Computed values

formula	theory	insertion barrier height [kJ mol⁻¹]	overall reaction energy [kJ mol⁻¹]	singlet–triplet separation of the inserting reagent [kJ mol⁻¹]
insertion reaction of CF(OH) with the H3Si–SiH3 σ bond	CCSD(T) (PySCF, basis: jun-cc-pV(T+d)Z, threshold: 3e-05)	71.31	-158.38	235.47
the insertion of CBrI into H3C-SnH3	CCSD(T) at the basis limit	31.44	-305.23	58.17
insertion reaction of Al(SiH3) with the H3Si–SiH3 σ bond	CCSD(T) at the basis limit	34.03	-125.83	142.10
the insertion of B(OH) into H3C-GeH3	OrbMol (a learned potential, on PBE0 structures)	131.72	-223.84	276.15